Calculated properties

Task: estimate the DFT-r2SCAN result for an O atom (bonded to 3 In; 2.65 Å from the defect) at an O vacancy with one H 2.7 Å away (charge -1; as H on metal; the missing O was bonded to 4 In; the metals nearest to the vacant site are In at 1.9 Å, In at 2.3 Å, In at 2.6 Å, In at 2.7 Å and In at 2.8 Å) in amorphous In-Ga-Zn-O (In:Ga:Zn = 3:1:1) (remark: not checked against measurements; a learned potential made the glass; it may ionize in a larger cell; metals trap two of the electrons, and in HSE06 such forms are almost never as stable as charge +1; without the cell's charged background, about 0.2 eV higher per unit of positive charge; with the core hole its sign may differ).
Answer: O 1s XPS binding energy shift (initial-state approximation) referenced to the mean of all O sites in the defect-free film -0.47 eV and initial-state O 1s core-level shift (CLS) from the same atom's binding energy in the pristine structure -0.28 eV